RPBE//r2SCAN+rVV10 run on Rh(111) slab, initially bare, with Br surface coverage of 12.1 atoms per square nanometre, reaction Br(g) → Br(surface), surface unit cell of 0.75 nm² (remark: r2SCAN+rVV10 missed its lab check; a rebuilt layer, which a real surface needn't reach; r2SCAN+rVV10's magnetism here may be an artefact) finished: mean reaction energy (from zero up to this coverage) = -1.82 eV
rev-vdW-DF2//r2SCAN+rVV10 run on Ag(111) slab, initially bare, with O surface coverage of 13.9 atoms per square nanometre, reaction H2O(g) → O(surface) + H2(g), surface unit cell of 0.86 nm² (remark: r2SCAN+rVV10 missed its lab check; a rebuilt layer, which a real surface needn't reach) finished: mean reaction energy (from zero up to this coverage) = 2.01 eV